DFT results

formula; symmetry; case; measured; method; remark; result
orthorhombic CI3F; Pnma, No. 62; 4.5 GPa; -; MACE-MPA-0+D3(BJ) (machine-learned potential); -; atomic volume 26 A^3/atom
tetragonal Ti5Mo4Al; P4/mmm, No. 123; -; -; r2SCAN meta-GGA; -; electronic density of states near the Fermi level (within about 0.2 eV) 1.297 states/eV per atom
rhombohedral IrCo2PtAl4; R-3m, No. 166; -; -; r2SCAN meta-GGA; -; atomic volume 13 A^3/atom
rhombohedral SrLa2SnO6; R3, No. 146; R3 configuration, 62% heteroatomic pairs; -; DFT (PBEsol); doubtful: a label or description may not fit the structure that was computed; E_rel (reference: R3 ordering, 71% unlike pairs) -11.07 meV atom⁻¹
orthorhombic RuSb; Pnma, No. 62; -; -; vdW-DF2; -; electronic density of states near the Fermi level (within about 0.2 eV) 0.989 states/eV per atom
cubic AuSnSb; P213, No. 198; under biaxial strain of +3% in the (001) plane; -; PET-MAD-S 1.6 (machine-learned potential); -; "E(ε) − E(0) 14.35 meV atom⁻¹; ⟨σ∥⟩ (tension positive) 2.808 GPa"
tetragonal Ta5Ga3; I4/mcm, No. 140; -; -; r2SCAN+rVV10; -; theoretical Eg 0.0 eV
Co4Ni3Cu; P2/m; -; -; DFT (PBEsol); -; E_form 0.0 eV atom⁻¹
tetragonal TaAuCu; P4/nmm, No. 129; -; -; TM; -; electronic density of states near the Fermi level (within about 0.2 eV) 0.396 states/eV per atom
PtCu3; P4/nmm; +2.4% biaxial strain in the (001) plane; unstrained PtCu3 (disordered fcc (A1), Fm-3m): band gap = 0 eV (metallic, no gap); TM; -; theoretical Eg 0.0 eV
tetragonal LiZnBN2; I-4m2, No. 119; -; -; DFT-LDA; -; electron band mass 0.44 m₀
Nb2WSiGe5; C2; -; -; PET-MAD-S 1.6 (machine-learned potential); -; E_form -0.2 eV atom⁻¹